First-principles data

As substituting for S (site 3 of 4) in Hf3PtS8 (C2/m) (1 in 24) was studied in DFT (PBEsol) (remark: doubtful: it includes the strain energy of another functional's geometry), where its substitution energy equals 2.21 eV.

Within DFT (r2SCAN), Sb on the Ru site (SbRu) in BaSrRu2O6 (I-42m, #121) (on 1 of 6 sublattice sites) is found to have a substitution energy of -0.99 eV.

Within SevenNet-l3i5 (machine-learned potential), Cr substituting for Al in NiAs-type AlP (P63/mmc) (1 in 18) is found to have a substitution energy of -0.15 eV.

Within hybrid DFT (HSE06), the Sr2Cu2ZnO2Se2(100) surface (I4/mmm, #139) (film 6.0 angstroms in thickness) is found to have an electron affinity χ of 2.86 eV.

the Mg2CuInS4(100) surface (I-42m, #121) (film 11.2 angstroms in thickness) was studied in DFT (r2SCAN), where its electron affinity χ equals 3.62 eV.

The (001) surface of Sr3SeTe2 (Immm) (6.9 Å film) was studied in optB88-vdW, where its ionization potential equals 3.73 eV.

The (100) surface of Ni2CuIn (I4/mmm) (3.8 Å film) was studied in optB88-vdW, where its density of states within about 0.2 eV of the Fermi energy equals 1.308 states/eV per atom.

A neutral O vacancy (3-fold site) in NiBi2PtO6 (R3) (30-atom cell) was studied in r²SCAN+rVV10, where its net spin magnetisation per cell equals 6 μ_B and its highest spin moment of any atom equals 1.637 μ_B.

An ultrathin sheet of AlIn2Se3 (P1, #1) (2 monolayers) was studied in HSE06+D3, where its ionization potential equals 6.21 eV.

Within DFT (PBEsol), a neutral Zr vacancy (VZr) (site 1 of 3) in Zr6TiC7 (R-3m, #166) (42-site supercell) is found to have a density of states within about 0.4 eV of the Fermi energy of 0.273 states/eV per atom.

the MnCuGa(10-10) surface (P63/mmc, #194) (film 10.6 angstroms in thickness) was studied in hybrid DFT (HSE06), where its calculated bandgap equals 0.00 eV.

Within DFT (r2SCAN), Si on the P site (SiP) in BaNi2P2O8 (R-3, #148) (on 1 of 8 sublattice sites) (remark: not the ground state; doubtful: it includes the strain energy of another functional's geometry) is found to have a substitution energy of 0.88 eV.